First-principles data

## V4Zn5 (space group I4/mmm), -0.8% biaxial strain in the (001) plane
WC results
average DOS within approximately ±0.2 eV of the Fermi level: 0.708 states/eV per atom

## HS (space group Fm-3m)
DFT-LDA results
average DOS within approximately ±0.2 eV of the Fermi level: 0.422 states/eV per atom
avg. Fermi velocity v_F: 9.537 10⁵ m/s
relative energy E_rel (reference: P41212 structure): 980.2 meV/atom

## Zr3Hf2N5 (space group R-3m)
optB86b-vdW results
average DOS within approximately ±0.2 eV of the Fermi level: 0.340 states/eV per atom

## rock-salt InAs
r²SCAN results
average DOS within approximately ±0.2 eV of the Fermi level: 0.539 states/eV per atom
avg. Fermi velocity v_F: 7.903 10⁵ m/s

## MnRuLa2O6 (space group Fm-3m)
AM05 results
average DOS within approximately ±0.2 eV of the Fermi level: 0.296 states/eV per atom
spin polarization P close to the Fermi level: -17.77 %
largest atomic spin magnetic moment: 2.553 Bohr magnetons

## Zn2PbPSb (space group P4mm), external pressure of 4 GPa
DFT-LDA results
average DOS within approximately ±0.2 eV of the Fermi level: 0.380 states/eV per atom

## GaTlAs2 (space group P4/mmm)
GGA-PBE results
average DOS within approximately ±0.2 eV of the Fermi level: 0.378 states/eV per atom
avg. Fermi velocity v_F: 8.713 10⁵ m/s

## SnGe7 (space group Cm), biaxially strained by -1% in the (001) plane
GGA-PBEsol results
average DOS within approximately ±0.2 eV of the Fermi level: 0.032 states/eV per atom
energy relative to the unstrained structure: 2.099 meV/atom
avg. in-plane stress (+ = tension): -1.285 GPa